With r²SCAN, we obtain for In2O3 (space group No. 160) an electron mass m* in the basal (ab) plane of 0.19 m_e and a me*[001] of 0.18 m_e. As measured, In2O3 (Ia-3) has an electron mass of 0.3 m_e (crystalline). As measured, In2O3 (cubic, Ia-3) has an electron mass of 0.3 m_e.